Computed values

* Cs11Sb3O13 (P1), compare: mixture: LDA against the same mixture relaxed again energy above the competing phase assemblage in the local-density approximation 42 meV atom⁻¹